Computed values

Task: estimate the vdW-DF2 result for Ga3AlP2Sb2 in R3m (+2.4% uniaxial strain along [11-20]).
Answer: lowest optical phonon at the zone centre (negative if imaginary) 41.11 cm⁻¹

Task: estimate the PBEsol result for BaTiAs2O8 in C2/m.
Answer: formation energy -2.15 eV per atom

Task: estimate the HSE06 result for HfAu3S4 in P-43m.
Answer: lowest optical phonon at the zone centre (negative if imaginary) -30.68 cm⁻¹

Task: estimate the r2SCAN result for BaAg2HfSe4 in I222.
Answer: static dielectric constant 13.7

Task: estimate the r2SCAN result for LiVN2 in I-42d.
Answer: hole mass (harmonic mean over directions) 1.384 m_e

Task: estimate the PBEsol result for TiTaMo2 in F-43m (remark: without LO-TO splitting).
Answer: highest zone-center phonon frequency 269 cm⁻¹

Task: estimate the LDA result for Ti6O in P-31m.
Answer: density of states within about 0.2 eV of the Fermi level 0.790 states/eV per atom

Q: What does r2SCAN give for Mg2Cd2HgTe5 in Imm2?
A: The lattice constant a is 4.629 Å, the lattice constant b is 23.09 Å, the lattice constant c is 6.490 Å, the density is 5.322 g/cm³ and the mean distance to the nearest neighbour is 2.810 Å.

Q: What does HSE06 give for InSn in C2/m?
A: The volume is 27.0 Å³ per atom.

Task: estimate the SevenNet-0 (machine-learned potential) result for PtAuAgIn in P42/mmc.
Answer: formation energy -0.22 eV per atom

Task: estimate the r2SCAN result for FrAu2CuS2 in C2/m.
Answer: hole mass (harmonic mean over directions) 0.549 m_e

Q: What does optPBE-vdW give for Ti6PtAl in Pm-3?
A: The density of states within about 0.2 eV of the Fermi level is 1.512 states/eV per atom.